Relaxed structures from a DFT study of interstitial H at the Σ5 (210)[001] symmetric tilt grain boundary in fcc Cu; one H atom per 0.14 nm² of boundary, pulled along its normal at 0 K with the lateral lattice held, 30-site bicrystal 3.6 Å across at its narrowest with boundaries 12 Å apart

They can include metastable forms, forms that only their symmetry keeps from distorting, and reference structures, such as a clean host or a free molecule. Many lattices were held, and may come from another functional. Learned potentials proposed many of the starting structures, and made any amorphous part.

A periodic cell (30 Cu and 2 H atoms), relaxed in RPBE with the lattice held, which leaves a tensile stress of 9.1 GPa along z:
32
Lattice="3.6801 0 0 -1.84 4.1144 0 0 0 29.0269" pbc="T T T"
H 0.926 2.89 0.14
Cu -0.924 3.211 0.563
Cu 0.915 1.736 1.614
Cu 2.755 0.112 2.423
Cu -0.926 2.593 3.291
Cu 0.911 0.949 4.151
Cu 0.911 3.43 5.049
Cu 2.75 1.807 5.9
Cu 0.91 0.18 6.767
Cu 0.91 2.657 7.661
Cu 2.75 1.035 8.51
Cu -0.93 3.531 9.372
Cu 0.907 1.885 10.279
Cu 2.747 0.27 11.167
Cu -0.933 2.743 11.907
Cu 0.906 1.138 12.896
H 0.903 1.221 14.655
Cu 2.752 0.897 15.074
Cu 0.913 2.376 16.126
Cu -0.928 4 16.936
Cu 2.753 1.518 17.805
Cu 0.916 3.162 18.664
Cu 0.916 0.68 19.563
Cu -0.924 2.302 20.414
Cu 0.916 3.93 21.281
Cu 0.916 1.451 22.175
Cu -0.923 3.073 23.024
Cu 2.756 0.576 23.887
Cu 0.918 2.221 24.793
Cu -0.921 3.836 25.681
Cu 2.759 1.363 26.421
Cu 0.92 2.967 27.41
